Simulation summary

formula	symmetry	case	method	remark	top optical phonon [cm⁻¹]
A15 Nb3Au	-	(111)-plane biaxial strain: +3%	WC	without LO-TO splitting	238
BaPdBi2	Cmcm, orthorhombic	-	PET-MAD-S 1.6 (machine-learned potential)	without LO-TO splitting	144
LiGaSeS	I212121	-	HSEsol	without LO-TO splitting	375
BaSrF2	R-3m, rhombohedral	-	r²SCAN	without LO-TO splitting	285
LaZrCo2Si2	P-3m1, trigonal	-3% biaxial strain in (0001), no Poisson relaxation	r²SCAN	without LO-TO splitting	366
LuScNb2O8	I-4m2, tetragonal	at the lattice parameters of LuScV2O8	MACE-MPA-0 (machine-learned potential)	without LO-TO splitting	986
RbAuS	Cmcm, orthorhombic	-	r²SCAN	without LO-TO splitting	325
Ga3P2As	Pmn21, orthorhombic	-	GGA-PBEsol	without LO-TO splitting	378
Ta6O	C2/m	-	HSE	without LO-TO splitting	661
Sb3Se2	R-3m, rhombohedral	(0001)-plane biaxial strain: -3.6%	r²SCAN	without LO-TO splitting	208
Al3P2As	P-4m2, tetragonal	-	GFN1-xTB (tight binding)	without LO-TO splitting	424
Ga5As2Sb3	Imm2	on the lattice of Al5As2Sb3	GGA-PBEsol	without LO-TO splitting	246
TaVIr6Al4	I4/mmm, tetragonal	+1.2% axial strain in the [001] direction	SevenNet-0 (machine-learned potential)	without LO-TO splitting	378
Cu2HgPbTe4	I-42m, tetragonal	-	GGA-PBEsol	without LO-TO splitting	178
Zr3TaC	Pm-3m, cubic	-	HISS	without LO-TO splitting	528
CaAl3Zn	I4mm, tetragonal	-	SevenNet-0 (machine-learned potential)	without LO-TO splitting	305